Formula; Space group; System; Method; Result
quartz (SiO2); #154; Mg on the Si site complexed with C on the Si site (Mg_Si–C_Si), charge -1, spin 1/2, about C1 symmetry, nucleus: O with 2 Si at 1.61 to 1.62 Å, 2.52 Å from the atom with the most spin; HSE06; "Fermi contact hyperfine coupling a_iso of ¹⁷O -16.8 MHz; ¹⁷O anisotropic HFCC A_aniso (A∥ = A_iso + 2A_aniso) -8.21 MHz; quadrupolar coupling constant χ of oxygen-17 -5.23 MHz; EFG asymmetry parameter η 0.15; spin density integrated over the atom's Voronoi cell 0.043 electrons; N_s↑ − N_s↓ in the atom's PAW sphere 0.002 electrons"
monoclinic HfO2; -; Ti on the Hf site (Ti_Hf), charge -2, spin 1, about C1 symmetry, nucleus: O with 3 Hf at 2.10 to 2.18 Å and 1 Ti at 2.25 Å, 2.25 Å from the atom with the most spin; PBEsol on HSE06 geometries; "Fermi contact hyperfine coupling a_iso of ¹⁷O 2.50 MHz; ¹⁷O anisotropic HFCC A_aniso (A∥ = A_iso + 2A_aniso) -1.19 MHz; spin density integrated over the atom's Voronoi cell 0.043 electrons"
sapphire (Al2O3); -; Cu on the Al site (Cu_Al), charge -1, spin 1/2, about C1 symmetry, nucleus: O with 3 Al at 1.81 to 1.91 Å and 1 Cu at 1.98 Å, 1.98 Å from the atom with the most spin, mean of 2 alike; DD-PBE0 on HSE06 geometries; "Fermi contact hyperfine coupling a_iso of ¹⁷O -11.8 MHz; ¹⁷O anisotropic HFCC A_aniso (A∥ = A_iso + 2A_aniso) -4.26 MHz; quadrupolar coupling constant χ of oxygen-17 2.17 MHz; spin density integrated over the atom's Voronoi cell 0.016 electrons"